With r2SCAN+rVV10, we obtain for the reaction Ge-S + HCl → Ge-Cl + H-S of one molecule with one Ge-S bond in GeS₂ (amorphous) (at one 2.34 Å bond picked for a low transition state, with the attacked Ge bonded to 2 S, and the leaving S to 2 Ge at an angle of 83° to the bond, in the product) (remark: a learned potential made the glass) a Ge–S distance (attacked atom to leaving atom) of 2.89 Å, a Ge–Cl distance (attacked atom to the molecule's Cl) of 2.22 Å, a distance d(Cl–H) between the molecule's Cl and the H being transferred of 3.38 Å and a distance between the leaving S and the transferred H of 1.36 Å.